| Compound | Case | Theory | Remark | Result |
|---|---|---|---|---|
| monolayer of WSe2 | one impact of a neutral 25 eV Ar atom, incident along the normal, on a line that passes 1.12 Å from Se at the top and 1.16 Å from W 1.7 Å below the top, slab at 0 K, depths below the host's highest atom, negative above it | r²SCAN molecular dynamics | one trajectory, not a mean | potential energy gain after 59.8 fs 12.21 eV; potential energy gain after 75 fs 9.94 eV; potential energy gain after 88.1 fs 10.43 eV; potential energy gain after 112.3 fs 12.43 eV; potential energy gain after 124.1 fs 12.90 eV; potential energy gain after 165.2 fs 11.60 eV |
| pristine Mo(110) after an uptake of 21.5 H atoms nm⁻² | recoil ejection of Mo from the surface, 0 K, 0.84 nm² cell, one trajectory: Mo kicked outward along the normal with 10.13 eV, 10 Mo-Mo and 4 Mo-H bonds to the surface, 1.17 Å below the topmost atom | r²SCAN molecular dynamics | - | potential energy gain after 13.22 fs 1.15 eV; potential energy gain after 23.97 fs 2.13 eV; potential energy gain after 37.17 fs 3.11 eV; potential energy gain after 52.57 fs 4.30 eV; potential energy gain after 67.97 fs 5.63 eV; potential energy gain after 85.57 fs 7.16 eV |
| Si(110), with one H on each top Si atom, then modified (added HCl: 1.6 per nm²) | recoil ejection of SiHCl2 from the surface, kick along the outward normal to the group SiHCl2 as a whole, which has 1 Si-Si bond to the surface and whose Si lies 1.09 Å below the highest atom, 1.25 nm² cell at 0 K, one trajectory after a recoil of 4.212 eV | r²SCAN molecular dynamics | - | potential energy gain after 18.39 fs 0.51 eV; potential energy gain after 40.39 fs 1.29 eV; potential energy gain after 64.59 fs 2.21 eV; potential energy gain after 97.59 fs 3.20 eV; potential energy gain after 156.99 fs 3.41 eV |
| low-cristobalite SiO2(101) with 4.9 single silanol groups per nm², then 0.6 HF per nm² added | recoil ejection of SiF from the surface, T = 0 K, supercell area 1.63 nm², one trajectory following a 27.94 eV outward normal recoil of the whole SiF species, with its Si atom 3.13 Å deeper than the topmost atom and 3 Si–O bonds to the surface | r²SCAN molecular dynamics | - | potential energy gain after 5.08 fs 2.95 eV; potential energy gain after 10.34 fs 7.88 eV; potential energy gain after 16.95 fs 11.91 eV; potential energy gain after 24.15 fs 13.97 eV; potential energy gain after 32.2 fs 15.61 eV; potential energy gain after 41.64 fs 17.20 eV |
| GaN (0001) bearing three Cl atoms for each four Ga atoms of the top layer | one impact of a neutral 25 eV Ar atom, normally incident, aimed 1.42 Å from Cl at height 1.8 Å and 0.16 Å from Ga at depth 0.1 Å, substrate temperature 0 K, depths relative to the highest substrate atom, negative above it | r²SCAN molecular dynamics | one trajectory, not a mean | potential energy gain after 42.8 fs 9.63 eV; potential energy gain after 49.3 fs 11.16 eV; potential energy gain after 81.9 fs 13.68 eV; potential energy gain after 118.4 fs 14.04 eV; potential energy gain after 152.1 fs 10.69 eV; potential energy gain after 185.8 fs 8.43 eV |
| initially clean TiN(100) in which N is replaced by 3 Cl, 2.8 per square nanometre | recoil ejection of TiCl4 from the surface, 8.415 eV recoil along the outward surface normal applied to TiCl4 as a unit, bridging ligands included, 1 Ti-N and 4 Cl-Ti surface bonds, Ti 0.48 Å beneath the topmost atom, 0.71 nm² supercell, T = 0 K, single MD trajectory | r²SCAN molecular dynamics | - | potential energy gain after 19.22 fs 1.96 eV; potential energy gain after 41.68 fs 3.95 eV; potential energy gain after 66.94 fs 5.25 eV; potential energy gain after 100.62 fs 5.97 eV; potential energy gain after 139.92 fs 4.98 eV |
| initially bare Al(111), then modified (added H: 1.2 per nm²) | recoil ejection of AlH from the surface, kick along the outward normal to the group AlH as a whole, which has 9 Al-Al and 2 H-Al bonds to the surface and whose Al lies 0.86 Å below the highest atom, 0.83 nm² cell at 0 K, one trajectory after a recoil of 4.734 eV | r²SCAN molecular dynamics | - | potential energy gain after 80.79 fs 3.47 eV; potential energy gain after 99.16 fs 3.83 eV; potential energy gain after 122.45 fs 3.73 eV |
| initially bare β-Si3N4(10-10), then modified (2 N replaced by 3 O: 0.8 per nm²) | recoil ejection of O from the surface, kick along the outward normal to the O atom, which has 2 O-Si bonds to the surface and is outermost, 1.32 nm² cell at 0 K, one trajectory after a recoil of 9.445 eV | r²SCAN molecular dynamics | - | potential energy gain after 5.27 fs 2.36 eV; potential energy gain after 11.93 fs 5.49 eV; potential energy gain after 21.81 fs 6.97 eV; potential energy gain after 33.72 fs 7.18 eV; potential energy gain after 53.19 fs 8.02 eV; potential energy gain after 75.65 fs 8.70 eV |
| initially bare Cu(111), then modified (added H: 9.1 per nm²) | recoil ejection of Cu from the surface, kick along the outward normal to the Cu atom, which has 9 Cu-Cu and 2 Cu-H bonds to the surface and lies 0.93 Å below the highest atom, 0.66 nm² cell at 0 K, one trajectory after a recoil of 5.27 eV | r²SCAN molecular dynamics | - | potential energy gain after 132.79 fs 4.73 eV; potential energy gain after 178.99 fs 4.90 eV |
| pristine W(110) after an uptake of 28.3 F atoms nm⁻² | recoil ejection of F from the surface, individual trajectory of fluorine recoiling perpendicularly outward from the very top of the slab, initial kinetic energy 6.796 eV, 1 F–W bond to the surface, 0 K, 0.85 nm² cell | r²SCAN molecular dynamics | - | potential energy gain after 6.84 fs 1.93 eV; potential energy gain after 15.42 fs 3.91 eV; potential energy gain after 26.8 fs 5.02 eV; potential energy gain after 38.49 fs 5.38 eV; potential energy gain after 54.56 fs 5.44 eV |
| fluorinated α-Al2O3(0001), with 5.1 terminal F and 5.1 bridging F per nm² | recoil ejection of Al from the surface, kick along the outward normal to the Al atom, which has 5 Al-O and 1 Al-F bonds to the surface and lies 3.24 Å below the highest atom, 1.37 nm² cell at 0 K, one trajectory after a recoil of 24.94 eV | r²SCAN molecular dynamics | - | potential energy gain after 78.66 fs 15.83 eV; potential energy gain after 87.36 fs 16.67 eV |
| OH-covered amorphous HfO2 (6.7 nm⁻²) whose OH was then replaced by Cl at 5.0 nm⁻² | recoil ejection of HfCl from the surface, one trajectory at 0 K in a 1.19 nm² cell, HfCl recoiling as a unit along the outward normal with 13.25 eV, having 3 Hf-O and 2 Hf-Cl bonds to the surface and its Hf 2.36 Å under the highest atom | r²SCAN molecular dynamics | may be off, as the trajectory didn't conserve energy well; a learned potential made the glass | potential energy gain after 200.73 fs 10.50 eV; potential energy gain after 265.23 fs 9.86 eV |
| initially bare cubic TaN(100), then modified (N replaced by O: 5.2 per nm²) | recoil ejection of N from the surface, N atom 2.38 Å below the topmost atom, with 4 N-Ta bonds to the surface, 11.41 eV recoil along the outward surface normal, 0.77 nm² cell, 0 K, single trajectory | r²SCAN molecular dynamics | - | potential energy gain after 54.76 fs 8.48 eV; potential energy gain after 70.9 fs 8.81 eV; potential energy gain after 85.61 fs 8.52 eV; potential energy gain after 102.33 fs 8.50 eV |
| bare Si0.5Ge0.5(100), with buckled dimers (p(2×2)) | one impact of a neutral 15 eV Ar atom, incident along the normal, aimed at a point 0.1 Å from the highest Si atom, on a line that passes 0.10 Å from Si 0.9 Å below the top and 1.97 Å from Ge 3.1 Å below the top, slab at 0 K, depths below the host's highest atom, negative above it | r²SCAN molecular dynamics | one trajectory, not a mean | potential energy gain after 1.3 fs -0.02 eV; potential energy gain after 8.9 fs 0.07 eV; potential energy gain after 16.6 fs 0.60 eV; potential energy gain after 24.6 fs 2.57 eV; potential energy gain after 34.1 fs 8.00 eV; potential energy gain after 36.2 fs 7.46 eV |
| fluorinated bixbyite Y2O3(111) with 3.1 bridging F per nm² | recoil ejection of O from the surface, O atom 0.55 Å below the topmost atom, with 3 O-Y bonds to the surface, 10.79 eV recoil along the outward surface normal, 1.94 nm² cell, 0 K, single trajectory | r²SCAN molecular dynamics | - | potential energy gain after 48.38 fs 8.52 eV; potential energy gain after 59.63 fs 8.80 eV; potential energy gain after 71.72 fs 8.93 eV |
| bare a-InGaZnO4 | one impact of a neutral 35 eV Ar atom, 0° off-normal, 0 K slab, initial line of flight 0.86 Å from O (z = 2.0 Å) and 1.02 Å from Zn (z = 2.0 Å), depth z positive into the slab from the outermost host atom | r²SCAN molecular dynamics | one trajectory, not a mean; a learned potential made the glass | potential energy gain after 274.9 fs 16.23 eV |